| Crystal | System | Functional | Remark | d$_{TS}$(C-Si), breaking bond [angstrom] | Absolute value of the transition-state imaginary frequency, frozen slab [cm-1] | net adsorbate charge at the transition state from Bader analysis [e] | ZPE(TS) − ZPE(reactant state) [eV] |
|---|---|---|---|---|---|---|---|
| fragmentation of surface-bound SiH$_{3}$CH$_{3}$ into CH$_{3}$ and SiH$_{3}$ adsorbates on Si-terminated NbSi$_{2}$(10$\bar{1}$2) after preadsorption of 5.2 × 10¹⁴ I atoms/cm² | surface cell area 1.53 nm² | rev-vdW-DF2 | the surface itself rearranges; the layer rearranges into a higher form than its reference, and a lower one may exist; a lower path, on which other bonds change too, may exist | 2.16 | 209 | -0.69 | -0.05 |